Computed values

AuCaAs (space group P6̄m2, #187), -2.4% uniaxial deformation along [11̄00] by MACE-MPA-0 (machine-learned potential) → volume 22.9 Å³/atom